Calculated properties

(110)-oriented KNa2P surface (Fm-3m), 10.1 Å film; LAK; IP 2.72 eV
(110)-oriented ordered Ba0.5Sr0.5Te surface (P4/mmm), 6.8 Å film; DFT (LDA); IP 4.65 eV
KZnP, (11-20)-cut slab, about 8 Å thick, with Cs for the outermost K; N12-SX; IP 3.25 eV
(11-20)-oriented KCd2Zn2As3 surface (R-3m), 8.4 Å film; hybrid DFT (HSE06); IP 4.40 eV
(010)-oriented fergusonite lutetium niobate surface, 5.4 Å film; hybrid DFT (HSE06); IP 8.24 eV
(010)-oriented Pb4SnSSe4 surface (C2/m), 8.5 Å film; optB88-vdW; IP 4.55 eV
SrO2 (Cmcm), (100) surface, 7.7 Å film; DFT (r2SCAN); IP 4.29 eV
ordered BiSbS1.5Se1.5, S_{Bi}^{0} defect (3-fold site) in a sheet, 30-atom cell; hybrid DFT (HSE06) (remark: doubtful); IP 6.08 eV